Calculated properties

[r2SCAN meta-GGA] Zn4SSe3 [P-43m], As substituting for S, 1 in 4: calculated maximum gap around the Fermi energy = 1.817 eV, calculated gap between the highest occupied and lowest unoccupied levels = 0.000 eV
[DFT-LDA] layered LiNbO2: calculated maximum gap around the Fermi energy = 1.625 eV, calculated gap between the highest occupied and lowest unoccupied levels = 1.625 eV
[HSE12s] Ga3AlP3Sb [Pmm2]: calculated maximum gap around the Fermi energy = 1.412 eV, calculated gap between the highest occupied and lowest unoccupied levels = 1.412 eV
[HSE06 hybrid DFT] Zn3In2Se6 [R3], Hg substituting for In (site 2 of 2), 1 in 6: calculated maximum gap around the Fermi energy = 1.708 eV, calculated gap between the highest occupied and lowest unoccupied levels = 0.000 eV
[mTASK] KNaS [P4/nmm], neutral antisite potassium on the sodium sublattice (KNa), 24 atoms per supercell: calculated maximum gap around the Fermi energy = 6.872 eV, calculated gap between the highest occupied and lowest unoccupied levels = 6.872 eV
[r2SCAN+D3(BJ)-ATM] In3SeF7, neutral fluorine monovacancy (VF) (site 1 of 3) in a sheet, 33 atoms per supercell (remark: doubtful: the moment doesn't fit the electron count, so bands are partly filled on this k-mesh): calculated maximum gap around the Fermi energy = 3.403 eV, calculated gap between the highest occupied and lowest unoccupied levels = 0.000 eV
[HISS] In4PAs2Sb [P-42m]: calculated maximum gap around the Fermi energy = 0.551 eV, calculated gap between the highest occupied and lowest unoccupied levels = 0.551 eV
[HSE06 hybrid DFT] Bi3InTe6 [Cmc21], substitutional tin on the bismuth site (SnBi) (site 1 of 2), on 1 of 12 sublattice sites: calculated maximum gap around the Fermi energy = 0.557 eV, calculated gap between the highest occupied and lowest unoccupied levels = 0.000 eV